Formula & Space group & System & Theory & Remark & Anisotropic component (A∥ − A$_{iso}$)/2 of the ⁹¹Zr hyperfine tensor [MHz] \\
\hline
monoclinic ZrO2 & P21/c & Ge on Zr's site next to Sr on Zr's site, charge -1, spin 1/2, about C1 symmetry, nucleus: Zr with 7 O at 2.07 to 2.21 Å, 2.16 Å from the atom with the most spin & HSE06 & this charge is never the stable one; the isotropic part lacks core polarization & 0.31 \\
ordered Hf$_{0.5}$Zr$_{0.5}$O$_2$ & Pc & ($\mathrm{La_{Zr}}$–$\mathrm{H_{i}}$) defect complex, polar orthorhombic phase, Hf and Zr in alternate (001) planes, charge -1, spin 1/2, about C1 symmetry, nucleus: Zr with 7 O at 2.12 to 2.38 Å and 1 H at 2.43 Å, with the most spin & DD-PBE0 on HSE06 geometries & hardly checked against measurements for such a metal; this charge is never the stable one; the orbital term is left out, and may be large; the isotropic part lacks core polarization & -12.1 \\